Simulation summary

DFT (r2SCAN) gives Ni₃Cu₄Ge₂ [P6̄2m] a mean Bader basin volume (Ni) of 11.4 Å³, a mean Bader basin volume (Cu) of 11.2 Å³ and a mean Bader basin volume (Ge) of 13.3 Å³.